DFT results

compound  symmetry  case  method  remark  result
hydroxylated hexagonal La₂O₃(0001) surface with 10.0 OH/nm²  -  reaction O-H* + MoO2Cl2 → O-MoO2Cl* + HCl (first ligand exchange), 1.20 nm² cell  RPBE//r²SCAN+rVV10  r2SCAN+rVV10 missed its lab check on barriers; a higher saddle may lie on the way; a lower path may exist; the saddle covers only a later part of the step; the saddle covers only part of the step; the saddle may be that of another motion  E_rev‡, largest minimum-to-saddle rise 0.02 eV
one Ti atom on free-standing single-layer trigonal-prismatic (1H) MoS₂ with one top-face S vacancy, at 4% biaxial tensile strain  -  where it lands from above, in a periodic sheet of 80 atoms  r²SCAN+rVV10  -  E_HOMO vs. vacuum level on the side with the atom -5.60 eV; LUMO energy relative to the vacuum level on the atom's side -4.75 eV
reaction AlCl* → Al* + Cl* on Al/Cu-terminated η2-CuAl(001) (axes b < c < a)  -  -  harmonic transition-state theory on optB88-vdW//rev-vdW-DF2  the same calculation in rev-vdW-DF2 missed its lab check on barriers  base-10 logarithm of the forward reaction rate constant in s⁻¹ at 200 °C 9.5; base-10 logarithm of the forward reaction rate constant in s⁻¹ at 300 °C 10.0; base-10 logarithm of the forward reaction rate constant in s⁻¹ at 400 °C 10.4; common logarithm of the rate constant of the back reaction in s⁻¹ per site, at 300 °C and unit coverages 8.4; log10 of the reaction probability per gas-surface collision at 300 °C 0.0
amorphous In-Zn oxide (In:Zn = 2:1)  -  In atom (with a share of the trapped electrons; neighbours O at 2.10, 2.15 and 2.28 Å; H at 1.95 Å; nearest metal In at 2.89 Å; 1.83 Å from the defect) at an O vacancy with one H 3.3 Å away (charge -1; as H on metal; the missing O was bonded to 3 In and 1 Zn; the metals nearest to the vacant site are In at 1.8 Å, In at 1.9 Å, In at 2.0 Å, In at 3.4 Å and In at 3.5 Å)  HSE06 on r²SCAN geometries  such values missed their lab check, which had only other elements; a learned potential made the glass; metals trap two of the electrons, and in HSE06 such forms are almost never as stable as charge +1  C_Q(¹¹⁵In) -163 MHz; asymmetry parameter of the nuclear quadrupole interaction 0.83
zincblende Si₀.₅Ge₀.₅  F4̄3m, cubic  Ag substituting for Si, an ordered alloy, charge -1, spin 1, about C3v symmetry, nucleus: Ge with 4 Si at 2.40 to 2.41 Å, 6.05 Å from the atom with the most spin, mean of 6 alike  DD-PBE0 on HSE06 geometries  the ground state is unsure; the isotropic part lacks core polarization  ⁷³Ge isotropic HF parameter a -5.12 MHz; anisotropic ⁷³Ge hyperfine coupling constant b (A∥ = a + 2b) -0.95 MHz
CO₂* → CO* + O* on Al/Co-terminated CoAl(110) with 6.6 CO/nm² preadsorbed  -  0.91 nm² cell  RPBE//rev-vdW-DF2  the layer rearranges into a higher form than its reference, and a lower one may exist; any barrier to entering the layer is left out  ETS relative to the gas-phase reactant 0.73 eV
fluorinated (1̄11) facet of m-ZrO₂ carrying 18.0 F per square nanometre  -  reaction Zr* + 4 F* + Htfac(g) → Zr vacancy + ZrF3(tfac)(g) + HF(g) (tfac = trifluoroacetylacetonate) at a top Zr atom (originally bonded to 6 F; already out on the surface, 6.4 Å from its lattice site), in a rebuilt form of the surface, 1.33 nm² cell  ωB97M-V//r²SCAN+rVV10  r2SCAN+rVV10 missed its lab check on which materials etch; the surface has many rebuilt forms, and lower ones may exist; the surface is metastable, as it has a lower form  overall ΔE per removed atom 2.34 eV
Si(100)-(2×1), with one Cl on each dimer atom  -  etch step (*Si)2(*SiCl)SiCl + Cl(g) → Si-Cl-Si, with the radical bridging the two atoms whose bond has parted (Cl• breaking the Si-Si dimer bond; doped with P; P in place of a subsurface Si, two bonds from the site), 1.18 nm² cell  HSE06-D3(BJ)//r²SCAN+rVV10  not checked against measurements; a structure isn't fully relaxed; its electronic state is in doubt; without the halogen atom's spin-orbit coupling  ΔE from the separated reactants to the product -1.17 eV
the reaction CH3CH* → CH3C* + H* on Ni/Si-terminated NiSi(010) (axes b < a < c)  -  -  harmonic transition-state theory on r²SCAN+rVV10//rev-vdW-DF2  the same calculation in rev-vdW-DF2 missed its lab check on barriers  base-10 logarithm of the forward reaction rate constant in s⁻¹ at 200 °C 4.7; base-10 logarithm of the forward reaction rate constant in s⁻¹ at 300 °C 6.2; base-10 logarithm of the forward reaction rate constant in s⁻¹ at 400 °C 7.2; common logarithm of the rate constant of the back reaction in s⁻¹ per site, at 300 °C and unit coverages 6.7
cubic yttrium sesquioxide  Ia3̄, cubic  Sb substituting for Y, in its lowest form at each charge  DD-r²SCAN  not checked against measurements  algebraically smallest eigenvalue of Pij, the elastic dipole tensor, in the +2 charge state with EF at the valence-band edge (positive if the crystal expands) -10.6 eV; P2 (principal elastic dipole components ordered P1 ≤ P2 ≤ P3, positive = expansive), q = +2, EF = E_VBM -10.6 eV; P1 in the +2 charge state for EF = Ev (elastic dipole principal values ordered P1 ≥ P2 ≥ P3, positive for dilatation of the crystal) -7.6 eV
the gas-phase reaction Hf(MeCp)2(CH3)2 + Si(OH)(CH3)(OSiH3)2 → Hf(OSi(CH3)(OSiH3)2)(MeCp)(CH3)2 + MeCpH  -  second reactant: a molecular model of a silanol beside a methyl; surface modeled: a low-k organosilicate; MeCpH: 1-methylcyclopentadiene  transition-state theory with Eckart tunneling on r²SCAN-D4//ωB97X-D3(BJ)  not checked against measurements; part of the path wasn't followed, so the barrier may be higher  log₁₀[k∞(100 °C)/(cm³ molec⁻¹ s⁻¹)] -22.4; log₁₀[k∞(200 °C)/(cm³ molec⁻¹ s⁻¹)] -21.5; log₁₀[k∞(300 °C)/(cm³ molec⁻¹ s⁻¹)] -20.8; log₁₀[k∞(400 °C)/(cm³ molec⁻¹ s⁻¹)] -20.3
Ru(CO)₅* dissociation to Ru(CO)₄* and CO* on the Al-terminated RuAl(100) surface at a precoverage of 22.3 Ru nm⁻²  -  1.61 nm² cell  RPBE//rev-vdW-DF2  the program warned about an electronic state; the search may have missed a lower arrangement of the layer; no saddle was found on the path  E_max(proposed path) − E(gas-phase reactant) -3.89 eV; E_top − E_top(clean surface) for the proposed reaction path, both vs. gas phase -3.24 eV
gas-phase oxidative addition Rh(C2H4)Cp + PH3 → RhH(C2H4)(PH2)Cp  -  -  collision theory for hard spheres 5 Å across  not checked against measurements; no saddle was found, and the real rate may be far lower; may be far slower at low pressure  log10 of an upper bound on the high-pressure-limit rate coefficient in cm³ molecule⁻¹ s⁻¹ at 100 °C -9.4; log10 of an upper bound on the high-pressure-limit rate coefficient in cm³ molecule⁻¹ s⁻¹ at 200 °C -9.3; log10 of an upper bound on the high-pressure-limit rate coefficient in cm³ molecule⁻¹ s⁻¹ at 300 °C -9.3; log10 of an upper bound on the high-pressure-limit rate coefficient in cm³ molecule⁻¹ s⁻¹ at 400 °C -9.3
InGaZnO₄ (amorphous, low density, 5.53 g/cm³)  -  13 O atoms (those within 4 Å of the defect) at an O vacancy holding one H (charge -1; as H on metal; the missing O was bonded to 1 Ga and 2 Zn; nearest metals Zn at 1.2 Å, Zn at 1.8 Å, Ga at 1.9 Å, Zn at 3.3 Å and Ga at 3.8 Å)  DFT (r2SCAN)  not checked against measurements; a learned potential made the glass; it may ionize in a larger cell; metals trap two of the electrons, and in HSE06 such forms are almost never as stable as charge +1; without the cell's charged background, about 0.2 eV higher per unit of positive charge  initial-state ⟨EB(defect) − EB(no defect)⟩ for the O 1s level of the same atoms -0.11 eV
C₂H₅-precovered (2.9 nm⁻²), Al-terminated Al₃Ta(110) with adsorbed Ta(CH₃)₂Cl  -  1.4 nm² cell  r²SCAN+rVV10//rev-vdW-DF2  the same calculation in rev-vdW-DF2 missed its lab check on clean surfaces  reaction energy to form it from solid tantalum and gaseous CH₄, HCl and H₂ -0.32 eV; change in adsorption energy relative to the clean surface (positive = weaker binding) -0.22 eV
isolated N₂ molecule on unsupported graphene perforated by a one-ring, six-atom pore  -  -  RPBE-D3(0) on r²SCAN+rVV10 geometries  r2SCAN+rVV10 missed its lab check on the few such cases measured; the molecule can also react with the sheet  energy of physisorption (negative if energetically favourable) -0.112 eV
clean Cu(111)  -  reacted SbI3 (split into Sb (on Cu) and 3 × I (on Cu)), coverage 1.14 per nm²  r²SCAN on r²SCAN+rVV10 geometries  other products may be lower  work function after adsorption 4.73 eV
amorphous Ga₂O₃ (a-Ga₂O₃)  -  O atom (bonded to 3 Ga; 3.73 Å from the defect) at interstitial H (charge -1; as a hydroxyl; nearest metals Ga at 2.5 Å, Ga at 2.5 Å, Ga at 2.7 Å, Ga at 2.9 Å and Ga at 3.1 Å)  DFT (r2SCAN)  such values missed their lab check; a learned potential made the glass; metals trap two of the electrons; the sign means little, as η is near 1  ¹⁷O quadrupole coupling constant (C_Q) 4.66 MHz; asymmetry parameter of the nuclear quadrupole interaction 0.93
GaF₃ bulk  R-3c  etch reaction GaF3(s) + 2 Hdmae(g) → GaF(dmae)2(g) + 2 HF(g) (dmae = 2-dimethylaminoethoxide)  HSE06-D3(BJ)//r²SCAN+rVV10  only r2SCAN+rVV10 has a lab check's verdict  overall ΔE per removed atom 1.25 eV
reaction Ni(CH2CHCH2)2* → Ni(CH2CHCH2)(CH2CHCH)* + H* on Ni-terminated δ-Ni2Si(100) (axes b < a < c) precovered with 7.6 H per nm²  -  1.05 nm² cell  rev-vdW-DF2  this method missed its lab check on clean surfaces' barriers; the layer rearranges into a higher form than its reference, and a lower one may exist  Ea from the adsorbed reactant 0.85 eV; ETS relative to the gas-phase reactant -1.52 eV
zinc blende Al0.67Sc0.33N with Hf on 2.08% of the cation sites and C on 2.08% of the anion sites  -  stress-free, one quasi-random Al31Sc16HfCN47 cell  r²SCAN+rVV10  not checked against measurements  ΔE relative to wurtzite 111.7 meV per formula unit
gas-phase ligand exchange Ni(Me-amd)2 + SiH2Cl2 → Ni(Me-amd)Cl + SiH2ClN(C(CH3)(NCH3))(CH3)  -  Me-amd: N,N'-dimethylacetamidinate  ωB97X-D3(BJ)  -  internuclear separation of the reacting Ni–N bond in the first reactant 1.92 Å; Mayer bond order (MBO) of the reactive Ni–N bond in the first reactant 1.21; net charge on the Ni atom in reactant 1 by Hirshfeld partitioning 0.18 e; length of the reacting Si–Cl bond in the second reactant 2.04 Å; MBO(Si–Cl) for the reacting bond in the second reactant 1.18; charge on the silicon centre in the second reactant by Hirshfeld partitioning 0.35 e
GaAl3P4  P-43m  Ge on Ga's site, an ordered alloy  DD-RSH-CAM  a lower state may be missing; a further charge may be stable; this method missed its lab check  upper limit of the stable charge-state range 1 e; lowest thermodynamically stable charge state 0.00 e
AlI₃ on Al-terminated NiAl(100)  -  -  optB88-vdW//rev-vdW-DF2  the same calculation in rev-vdW-DF2 missed its lab check on binding energies; some starts fell apart, so it may be short-lived  harmonic ΔG_ads at 200 °C, 10 Pa -1.89 eV; harmonic ΔG_ads at 300 °C, 10 Pa -1.64 eV; harmonic ΔG_ads at 400 °C, 10 Pa -1.39 eV